DFT results

formula; symmetry; case; method; remark; result; experiment
Sn2GeSi; Cm; -; r²SCAN; -; magnetic moment 0.00 μB/atom; -
Fe2AlSn; P6/mmm; -; r²SCAN; -; volume 16.5 Å³/atom; -
Bi2InOsO7; Amm2; -; HSE06; -; theoretical least direct gap 1.66 eV; -
Sb4As2Te3; P-1; -; r²SCAN+rVV10; -; volume 30.4 Å³/atom; -
Fe2O3·2H2O; C2; -; r²SCAN+U+rVV10; -; magnetic moment 0.00 μB/atom; -
CuFeO2; I-4m2; -; HSE06; -; "theoretical least direct gap 2.46 eV; density 4.40 g/cm³"; CuFeO2 (delafossite, R-3m): density 5.503 g/cm³ (calculated from lattice constants, X-ray cell)
CsTlMnCl6; F-43m; -; HSEsol; -; "theoretical least direct gap 0.69 eV; density 3.84 g/cm³; energy above competing phases 86 meV/atom"; -
MnRhAl(0 0 1) surface; P4/mmm; -; r²SCAN; -; surface energy 1.71 J/m2; -
Sn2C; P-3m1; -; r²SCAN; -; volume 28.9 Å³/atom; -
AgAsSe3; C2/m; -; r²SCAN+rVV10; -; magnetic moment 0.00 μB/atom; -
Mn2Al5; P4/mbm; -; r²SCAN; -; formation energy -0.18 eV/atom; -
Cu3GaO3; C2/m; -; r²SCAN; the magnetic order is undecided; "largest atomic moment 0.61 μB; magnetisation 0.06 T; size of the spin polarisation at Fermi level 34 %; lead of parallel spins over the best other order 0.0 meV per magnetic atom"; -
Zr2GeN4; Pnma; -; HSE06; -; "theoretical least direct gap 2.84 eV; density 5.84 g/cm³"; -
InSn3Sb; Imma; (110) surface; r²SCAN+rVV10; perhaps lowered by a distortion; surface energy 0.62 J/m2; -
NiRhAs; P4/nmm; -; r²SCAN; -; "density 10.01 g/cm³; energy above competing phases -40 meV/atom; cohesive energy 4.75 eV/atom; states at Fermi level 0.14 per eV per atom"; density 10.09 g/cm³ (zaccariniite, Cu2Sb type, synthetic, directly measured)
MgB7; Amm2; -; derived from diffusion Monte Carlo on cohesion (with LDA's fixed nodes) and from the RPA on formation and cohesion (on r²SCAN's orbitals); -; shortfall of the RPA's cohesive energy 0.38 eV per atom; -